Calculated properties

Q: What does rev-vdW-DF2 give for the reaction Ni(acac)2* → Ni(acac)* + acac* on Al/Ni-terminated NiAl(110) precovered with 1.8 CH3CH(CH2)CH3 per nm² (1.64 nm² cell, acac: acetylacetonate) (remark: this method missed its lab check on clean surfaces' barriers; the barrier may be far too high, as the top wasn't joined to the reactant; no saddle, as the path falls straight to the products)?
A: The peak energy of the proposed reaction pathway with respect to the adsorbed reactant is 0.41 eV and the E_max(proposed path) − E(gas-phase reactant) is -1.53 eV.

Q: What does RPBE//rev-vdW-DF2 give for SiBr2CH3* → SiBrCH3* + Br* on the Mo/Si-terminated (110) surface of tetragonal MoSi2 (remark: no saddle, and the path may rise further)?
A: The peak energy of the proposed reaction pathway with respect to the adsorbed reactant is 0.13 eV.

Task: estimate the rev-vdW-DF2 result for the reaction Ru(CH3C(O)CHC(CH2)O)(acac)(CO)2* → Ru(acac)(CO)2* + CH3C(O)CHC(CH2)O* on Ru(0001) (acac: acetylacetonate) (remark: this method missed its lab check; the barrier may be far too high, as the top wasn't joined to the reactant; no saddle, as the path falls straight to the products).
Answer: peak energy of the proposed reaction pathway with respect to the adsorbed reactant 0.51 eV

Task: estimate the rev-vdW-DF2 result for the reaction AlH3(N(CH3)3)* → AlH3* + N(CH3)3* on Al-terminated RuAl(100) precovered with 3.1 (Cp) per nm² (1.61 nm² cell) (remark: this method missed its lab check on clean surfaces' barriers; no saddle, and the path may rise further).
Answer: peak energy of the proposed reaction pathway with respect to the adsorbed reactant 0.82 eV and E_max(proposed path) − E(gas-phase reactant) -0.39 eV

Task: estimate the RPBE//rev-vdW-DF2 result for the decomposition step of surface-bound cyclic CH(SiI)CHCHCHCH to cyclic CH(Si)CHCHCHCH plus adsorbed I on Si/Ti-terminated Ti5Si3(0001) (remark: the program warned about an electronic state; no saddle, as the path falls straight to the products; the top lies below the separated reactants or products).
Answer: peak energy of the proposed reaction pathway with respect to the adsorbed reactant -0.15 eV

Q: What does optB88-vdW//rev-vdW-DF2 give for the reaction H2* → 2 H* on Rh(111) precovered with 2.5 (MeCp) per nm² (1.57 nm² cell) (remark: the same calculation in rev-vdW-DF2 missed its lab check on clean surfaces' barriers; an adsorbed state may be short-lived; only a state on top of the layer, and a chemisorbed one may have been missed; it may split as it lands; no saddle, as the path falls straight to the products)?
A: The peak energy of the proposed reaction pathway with respect to the adsorbed reactant is 0.17 eV.